First-principles data

Ho2(BF4)3F3 (P63/mmc) by HSE06 → formation energy -3.44 eV per atom
TiFeH4 (R-3m) by HSE06 → computed band gap 0.00 eV